First-principles data

* Hf2RuRh (#225), neutral ruthenium vacancy, supercell size: 32 atoms: r2SCAN+SOC density of states within about 0.4 eV of the Fermi level 0.679 states/eV per atom